Computed values

1. SmRh3B2 (samarium rhodium boride) in P6/mmm: PBE formation energy -0.7 eV per atom
2. Na2PtS2 in Immm: r2SCAN formation energy -1.0 eV per atom
3. Sr2SnSiO6 in Fm-3m: r2SCANh formation energy -2.8 eV per atom
4. Ge(TeO3)2 in P-3: PBE magnetic moment 0.0 μB per atom
5. NbI5 (niobium iodide) in P-1: r2SCAN+rVV10 formation energy -0.5 eV per atom; vs expt.: NbI5 (phase not stated): formation enthalpy -64.7 kcal/mol, or -0.468 eV/atom (298 K)
6. CsPdF4 in P4/mbm, j: 0.35, double counting: following, kelvin: 600: PBEsol+DMFT at 600 K with J = 0.35 eV, paramagnetic paramagnet's gap by DMFT 0.0 eV, mass enhancement by DMFT 5.4, electronic heat capacity coefficient γ by DMFT, per formula unit 17.1 mJ/(mol K²), paramagnet's largest lasting local moment along one axis by DMFT 0.7 μB, largest instantaneous local moment along one axis by DMFT 1.12 μB
7. KBiHfS4 (potassium bismuth hafnium sulfide) in Pmm2: r2SCAN+rVV10 volume 28 Å³ per atom
8. thiospinel CoRh2S4 in Fd-3m: r2SCAN linear response, Monte Carlo Néel temperature by linear response 262 K; vs expt.: Néel temperature 400 K (spinel)
9. Na2BaSn in Pmmn: PBE volume 36 Å³ per atom
10. VCl3 (vanadium chloride) in P-1: r2SCAN+U+rVV10 largest atomic moment 1.75 μB, magnetisation 0.00 T, lead of parallel spins over the best other order -2 meV per magnetic atom
11. Al3V(OH)12 in P1: r2SCAN (remark: the magnetic order is undecided) largest atomic moment 1.55 μB, magnetisation 0.12 T, lead of parallel spins over the best other order 0.0 meV per magnetic atom
12. RbGa3S5 in I212121, species: O2, start: crystal: PBE (remark: the crystal is unstable) energy given off on taking up O2 3.87 eV per molecule
13. Sr2Fe3As4 (strontium iron arsenide) in Ibam: r2SCAN volume 21 Å³ per atom
14. Li2Cr3Ni9P7 (lithium chromium nickel phosphide) in P-6: PBEsol (remark: the magnetic order is undecided) largest atomic moment 0.81 μB, magnetisation 0.00 T, size of the spin polarisation at Fermi level 3 %, lead of parallel spins over the best other order -1 meV per magnetic atom
15. Lu4Ir9Ge4 (lutetium iridium germanide) in I4/mmm: PBE computed band gap 0.0 eV
16. Sr4MnTe5 in R-3m: r2SCAN formation energy -1.7 eV per atom
17. Ba2SiS4 in P21/m: PBE volume 28 Å³ per atom
18. MoFeBe in Cmcm: r2SCAN magnetic moment 0.7 μB per atom
19. GaPSO7 in R3: r2SCAN0 volume 13 Å³ per atom
20. CuCd2O2Cl2 in I4/mmm: r2SCAN+rVV10 formation energy -1.1 eV per atom
21. SrCu2As2 (strontium copper arsenide) in I4/mmm: r2SCAN volume 19 Å³ per atom
22. Ag5Pb2O6 (silver lead oxide) in P-3m1: r2SCAN formation energy -0.4 eV per atom
23. Li2Mn3O6 (lithium manganese oxide) in C2/m: r2SCAN+U volume 9 Å³ per atom
24. LiSrInP2 (lithium strontium indium phosphide) in P21/c: PBE volume 23 Å³ per atom
25. CoFeSiO4 in Cmc21: r2SCAN+U formation energy -2.1 eV per atom
26. CsAg2ICl2 in P21/m: r2SCAN+rVV10 magnetic moment 0.0 μB per atom
27. Li3VO4 (lithium vanadium oxide) in P-43n: r2SCAN magnetic moment 0.0 μB per atom
28. Ba3AsAt3 in P21/m: r2SCAN magnetic moment 0.0 μB per atom
29. Na2HgSnSe4 (sodium mercury tin selenide) in I-4: r2SCAN+rVV10 volume 30 Å³ per atom
30. ScInS2 (scandium indium sulfide) in R-3m: r2SCAN formation energy -1.5 eV per atom
31. Pb2Cl3F in Cmmm: HSE06 computed band gap 4.5 eV
32. Li2AlRhS4 (lithium aluminum rhodium sulfide) in C2/c: r2SCAN computed band gap 1.8 eV